Computed values

Sc-Pd-Cu compound Sc3Pd2Cu (P4/mmm, #123), (110) surface plane, 9.2 Å thick film by SevenNet-l3i5 (machine-learned potential) → surface energy 0.9 J/m²
Ti5C4O (Immm), (010) surface, 8.5 Å film by MACE-MPA-0 (machine-learned potential) → surface energy 2.0 J/m²